| Crystal | Space group | Case | Functional | Theoretical smallest valence-to-conduction band gap at the same k-point [eV] | experiment |
|---|---|---|---|---|---|
| barium strontium oxide (BaSrO2) | #166 | (11-20) slab, 7.6 Å film | HSE06@PBE | 3.083 | - |
| cesium strontium bromide (CsSrBr3) | #62 | (001) slab, 4.0 Å film | WC | 4.306 | - |
| C40 CrSi2 | - | (0001) slab, 10.5 Å film | hybrid DFT (HSE06) | 0.538 | bulk CrSi2 (P6222): smallest direct gap = 0.67 eV (optical absorption) |
| Al5P4As | #44 | (100) slab, 3.9 Å film | DFT (r2SCAN) | 2.710 | - |
| rhombohedral Bi | - | (11-20) slab, 6.9 Å film | DFT-PBE | 0.377 | bulk Bi (R-3m): smallest direct gap = 0.01 eV (0 K, L-point gap of a semimetal, indirect band overlap) |
| 9R-ZnS | #160 | (11-20) slab, 7.7 Å film | hybrid DFT (HSE06) | 3.764 | bulk ZnS (sphalerite, F-43m): band gap = 3.6 eV |
| PbSiC2 | #160 | - | DFT-PBEsol | 0.810 | - |
| GeSiO4 | #65 | (010) slab, 15.3 Å film | rSCAN | 2.738 | - |
| LiYNCl | R3m | (11-20) surface, 7.0 Å film | WC | 2.005 | - |
| altaite (PbTe) | - | - | HSE06@PBE | 1.102 | smallest direct gap = 0.32 eV (rocksalt, 300 K) |
| wurtzite MgTe | - | (10-10) slab, 4.0 Å film | HSE06@PBE | 3.631 | bulk MgTe (β, wurtzite, P63mc): band gap = 3.49 eV (direct) |
| scandium indium aluminum nitride (Sc2In3AlN6) | #12 | (010) slab, 9.6 Å film | DFT (r2SCAN) | 0.634 | - |